DFT results

Crystal & Symmetry & Theory & Remark & ΔH$_{mix}$ relative to PbBi$_2$Te$_4$ (R$\bar{3}$m) and PbBi$_2$Se$_4$ (R$\bar{3}$m) [meV atom⁻¹] \\
\hline
PbBi$_2$Te$_3$Se & Pm, No. 6 & rev-vdW-DF2 & - & 7.717 \\
PbBi$_2$TeSe$_3$ & P2/m, No. 10 & Hartree-Fock & doubtful: it includes the strain energy of another functional's geometry & -14.37 \\